Computed values

r²SCAN gives Ca4MgTa3N8 (R-3m) a nearest neighbours (Ta–N) of 2.13 Å, a nearest neighbours (Mg–N) of 2.24 Å and a nearest neighbours (Ca–N) of 2.38 Å.
r²SCAN+rVV10 predicts that MnTiTe4 (C2/m) has a nearest neighbours (Mn–Te) of 2.72 Å and a nearest neighbours (Ti–Te) of 2.74 Å.
r²SCAN gives SrAu2Sb (Cmcm) a nearest neighbours (Au–Au) of 2.83 Å, a nearest neighbours (Au–Sb) of 2.93 Å and a nearest neighbours (Sr–Au) of 3.25 Å.
r²SCAN predicts that V4FeNi15 (P4/mmm) has a nearest neighbours (V–Ni) of 2.46 Å, a nearest neighbours (Ni–Ni) of 2.48 Å and a nearest neighbours (Fe–Ni) of 2.49 Å.